Calculated properties

We ran r2SCAN+rVV10 on AgCsO$_{2}$ (Cmcm) and found that its magnetic moment is 0.00 μB per atom.
We ran r2SCAN+rVV10 on VKrF$_{4}$ (P4/mbm) and found that its magnetic moment is 0.00 μB per atom.
We ran r2SCAN+U on GaAl2CrO6 (R3) and found that its magnetic moment is 0.00 μB per atom.
When BiInAu (F$\bar{4}$3m) is calculated with r²SCAN, the magnetic moment is 0.00 μB per atom.
When RbFeCl₃ (C2/c) is calculated with r2SCAN+U, the magnetic moment is 0.00 μB per atom.
When Chevrel-phase Mo$_{6}$TlS$_{8}$ is calculated with r²SCAN, the magnetic moment is 0.00 μB per atom.
We ran r²SCAN on SnAuCe (F$\bar{4}$3m) and found that its magnetic moment is 0.00 μB per atom.
We ran HSE on anti-bixbyite Zn$_{3}$N$_{2}$ and found that its magnetic moment is 0.00 μB per atom.
We ran r2SCAN+U on Zr$_{2}$CoNaF$_{11}$ (C2/m) (remark: the magnetic order is undecided) and found that its magnetic moment is 0.00 μB per atom.
When HfBi$_{2}$O$_{4}$Se (Pc) is calculated with r2SCAN+rVV10, the magnetic moment is 0.00 μB per atom.
When Na$_{3}$K$_{5}$S$_{4}$ (P$\bar{4}$2m) is calculated with HSEsol, the magnetic moment is 0.00 μB per atom.
We ran r²SCAN on CrCsCl$_{3}$ (Pm$\bar{3}$m) and found that its magnetic moment is 0.80 μB per atom.
We ran HSEsol on elpasolite Cs2NaBiF6 (Fm-3m) and found that its magnetic moment is 0.00 μB per atom.
We ran r2SCAN+rVV10 on Bi$_{2}$AuMg$_{2}$Cs (I4/mmm) and found that its magnetic moment is 0.00 μB per atom.
We ran r2SCAN+rVV10 on CsAc2CuSe4 (Cmcm) and found that its magnetic moment is 0.00 μB per atom.
We ran GGA-PBE on pyrite-type IrS$_{2}$ and found that its magnetic moment is 0.00 μB per atom.
We ran HSE on SnZn$_{2}$SeS$_{3}$ (Cm) and found that its magnetic moment is 0.00 μB per atom.
We ran r²SCAN on Co$_{3}$Ce$_{2}$Ge$_{5}$ (Ibam) and found that its magnetic moment is 0.00 μB per atom.
We ran r2SCANh on BaLi$_{2}$S$_{2}$ (I4/mmm) and found that its magnetic moment is 0.00 μB per atom.
We ran HSE on Bi$_{3}$Mg$_{2}$Li$_{5}$ (Imm2) and found that its magnetic moment is 0.00 μB per atom.
When tetradymite-type Hf2PTe2 (R-3m) is calculated with r²SCAN, the magnetic moment is 0.00 μB per atom.
When GeSiO$_{4}$ (R3) is calculated with r²SCAN, the magnetic moment is 0.00 μB per atom.
When Re$_{4}$EuB$_{4}$ (P4$_{2}$/n) is calculated with GGA-PBE, the magnetic moment is 0.00 μB per atom.
When V$_{4}$LiO$_{8}$ (P1) is calculated with HSE, the magnetic moment is 0.38 μB per atom.
When InSiSe3 (P21/c) is calculated with r2SCAN+rVV10, the magnetic moment is 0.00 μB per atom.
We ran GGA-PBE on MgOs3B4 (Cmcm) and found that its magnetic moment is 0.00 μB per atom.
We ran HSE06+D3 on NbK$_{4}$S$_{2}$F$_{3}$ (R3m) and found that its magnetic moment is 0.00 μB per atom.
When CuSeO$_{4}$·H$_{2}$O (P$\bar{1}$) is calculated with r²SCAN, the magnetic moment is 0.00 μB per atom.
We ran r²SCAN on NaCrF3 (C2/c) and found that its magnetic moment is 0.00 μB per atom.
When ScCuCsSe$_{3}$ (Cmcm) is calculated with r2SCAN+rVV10, the magnetic moment is 0.00 μB per atom.
When BeCo$_{4}$ (P$\bar{3}$m1) is calculated with r²SCAN, the magnetic moment is 0.00 μB per atom.
When HgCuTeI (Pmma) is calculated with r2SCAN+rVV10, the magnetic moment is 0.00 μB per atom.